Calculated properties

Crystal & Symmetry & Method & Result \\
\hline
rhombohedral ScZrN2 (scandium zirconium nitride) & R-3m & r2SCAN, with independent particles & k_film(365 nm) 0.55; Re(ñ) of the film at 365 nm 2.27 \\
kesterite Cu2GeS4Zn & - & DFT (r2SCAN) & E_f -0.57 eV per atom \\